RPBE//rev-vdW-DF2 gives an adsorbed H atom on Ru(10-15) in the presence of preadsorbed ethylcyclopentadienyl (1.8 nm⁻²) (supercell area of 1.69 nm²) (remark: the same calculation in rev-vdW-DF2 missed its lab check on clean surfaces; the clean surface's cell may differ in width) a change in adsorption energy relative to the clean surface (positive = weaker binding) of 0.02 eV. rev-vdW-DF2 gives SiH3 adsorbed on Si-terminated CoSi2(111) precovered with 2.7 Me-amd per nm² (1.49 nm² cell, Me-amd: N,N'-dimethylacetamidinate) (remark: this method missed its lab check on clean surfaces; the layer has a lower arrangement that the search missed; the clean surface's cell may differ in width) a change in adsorption energy relative to the clean surface (positive = weaker binding) of -0.21 eV. optB88-vdW//rev-vdW-DF2 gives SiHI₂ adsorbed on Si-terminated tetragonal WSi₂(112) precovered with 4.8 CH₃ per nm² (supercell area of 1.24 nm²) (remark: the same calculation in rev-vdW-DF2 missed its lab check on clean surfaces; the surface itself rearranges; the layer rearranges into a higher form than its reference, and a lower one may exist; an adsorbed state may be short-lived) a change in adsorption energy relative to the clean surface (positive = weaker binding) of 1.13 eV. rev-vdW-DF2 predicts that SiH₂I₂ adsorbed at Co/Si-terminated CoSi(100) with 3.2 nm⁻² of pre-adsorbed Me-amd (1.56 nm² cell, Me-amd: N,N'-dimethylacetamidinate) (remark: this method missed its lab check on clean surfaces; it may split as it lands; an adsorbate has partly split; an adsorbed state may be short-lived; the layer has a lower arrangement that the search missed; the clean surface's cell may differ in width; it binds differently on the clean surface) has a change in adsorption energy relative to the clean surface (positive = weaker binding) of 1.92 eV. rev-vdW-DF2 gives SiH₃N(CH₃)₂ adsorbed on Ni/Si-terminated NiSi(111) precovered with 1.9 ethylcyclopentadienyl groups per square nanometre (supercell area of 1.54 nm²) (remark: this method missed its lab check on clean surfaces; an adsorbed state may be short-lived; it may split as it lands; the clean surface's cell may differ in width) a change in adsorption energy relative to the clean surface (positive = weaker binding) of 0.47 eV. r2SCAN+rVV10//rev-vdW-DF2 gives atomic Si on Si-precovered Mo(110) (11.4 Si/nm²) (supercell area of 1.75 nm²) (remark: the same calculation in rev-vdW-DF2 missed its lab check on clean surfaces; the clean surface's cell may differ in width) a change in adsorption energy relative to the clean surface (positive = weaker binding) of 0.25 eV. rev-vdW-DF2 gives CH₃OH adsorbed on Rh(111) precovered with 1.3 hfac per nm² (1.57 nm² cell, hfac: hexafluoroacetylacetonate) (remark: this method missed its lab check on clean surfaces; the clean surface's cell may differ in width) a change in adsorption energy relative to the clean surface (positive = weaker binding) of -0.50 eV. optB88-vdW//rev-vdW-DF2 predicts that Al(CH₃)₃ adsorbed on the Al-terminated Al₃Ti(110) surface pre-covered by 15.0 F nm⁻² (supercell area of 1.4 nm²) (remark: the same calculation in rev-vdW-DF2 missed its lab check on clean surfaces; the surface itself rearranges; an adsorbed state may be short-lived; the layer has a lower arrangement that the search missed; may include a further rebuilding of the surface; it binds differently on the clean surface) has a change in adsorption energy relative to the clean surface (positive = weaker binding) of 0.02 eV. rev-vdW-DF2 gives CH2CH2OH adsorbed on Ir(111) precovered with 1.9 (Cp) per nm² (1.61 nm² cell) (remark: this method missed its lab check on clean surfaces; the layer has a lower arrangement that the search missed; the clean surface's cell may differ in width) a change in adsorption energy relative to the clean surface (positive = weaker binding) of 0.21 eV. r2SCAN+rVV10//rev-vdW-DF2 gives N(CH3)2 adsorbed on Si-terminated tetragonal MoSi2(112) precovered with 1.2 N(CH3)2 per nm² (supercell area of 1.65 nm²) (remark: the same calculation in rev-vdW-DF2 missed its lab check on clean surfaces; the clean surface's cell may differ in width) a change in adsorption energy relative to the clean surface (positive = weaker binding) of 0.07 eV. RPBE//rev-vdW-DF2 gives SiHCl2 adsorbed on Si-terminated MnP-type RhSi(011) (axes b < a < c) precovered with 4.4 PF3 per nm² (1.58 nm² cell) (remark: the same calculation in rev-vdW-DF2 missed its lab check on clean surfaces; an adsorbed state may be short-lived) a change in adsorption energy relative to the clean surface (positive = weaker binding) of 2.08 eV. rev-vdW-DF2 gives SiH3Cl adsorbed on Si-terminated Mo3Si(110) precovered with 8.9 Si per nm² (1.35 nm² cell) (remark: this method missed its lab check on clean surfaces; it binds differently on the clean surface) a change in adsorption energy relative to the clean surface (positive = weaker binding) of 1.17 eV. r2SCAN+rVV10//rev-vdW-DF2 predicts that SiH2Cl2 adsorbed on Si-terminated IrSi(011) (axes b < a < c) precovered with 2.5 CH2CHCH2 per nm² (1.57 nm² cell) (remark: the same calculation in rev-vdW-DF2 missed its lab check on clean surfaces; an adsorbed state may be short-lived) has a change in adsorption energy relative to the clean surface (positive = weaker binding) of 0.12 eV. RPBE//rev-vdW-DF2 predicts that CH₂CHCH₂-precovered (3.3 nm⁻²) Al/Co-terminated CoAl(110) with AlH₃(N(CH₃)₃) adsorbed (supercell area of 0.91 nm²) (remark: the same calculation in rev-vdW-DF2 missed its lab check on clean surfaces; it may split as it lands) has a change in adsorption energy relative to the clean surface (positive = weaker binding) of 1.16 eV. RPBE//rev-vdW-DF2 predicts that Al(CH3)2Cl adsorbed on Al-terminated θ-CuAl2(001) precovered with 2.2 Me-amd per nm² (1.83 nm² cell, Me-amd: N,N'-dimethylacetamidinate) (remark: the same calculation in rev-vdW-DF2 missed its lab check on clean surfaces; the layer rearranges into a lower form than its reference; the clean surface's cell may differ in width) has a change in adsorption energy relative to the clean surface (positive = weaker binding) of 0.61 eV. RPBE//rev-vdW-DF2 predicts that adsorbed Al(CH₃)₃ on the aluminum-terminated (110) surface of Al₃Ta already bearing 3.6 N(CH₃)₂ per square nanometer (supercell area of 1.4 nm²) (remark: the same calculation in rev-vdW-DF2 missed its lab check on clean surfaces; it may split as it lands; an adsorbed state may be short-lived; it binds differently on the clean surface) has a change in adsorption energy relative to the clean surface (positive = weaker binding) of 0.54 eV. RPBE//rev-vdW-DF2 gives SiH₄(ads) on TaSi₂(10-12) with Si termination and a precoverage of 11.8 Si/nm² (supercell area of 1.53 nm²) (remark: the same calculation in rev-vdW-DF2 missed its lab check on clean surfaces; an adsorbed state may be short-lived; the clean surface was searched harder than the layer; it binds differently on the clean surface) a change in adsorption energy relative to the clean surface (positive = weaker binding) of 0.41 eV. optB88-vdW//rev-vdW-DF2 gives Al(CH3CH(CH2)CH3)3 adsorbed on Al-terminated RuAl(100) precovered with 1.2 chd per nm² (1.61 nm² cell, chd: 1,3-cyclohexadiene) (remark: the same calculation in rev-vdW-DF2 missed its lab check on clean surfaces; it binds differently on the clean surface) a change in adsorption energy relative to the clean surface (positive = weaker binding) of 0.45 eV. RPBE//rev-vdW-DF2 predicts that AlI3 adsorbed on Al/Rh-terminated RhAl(110) precovered with 3.0 CH2CHCH2 per nm² (1.01 nm² cell) (remark: the same calculation in rev-vdW-DF2 missed its lab check on clean surfaces; an adsorbed state may be short-lived; it may split as it lands) has a change in adsorption energy relative to the clean surface (positive = weaker binding) of 1.20 eV.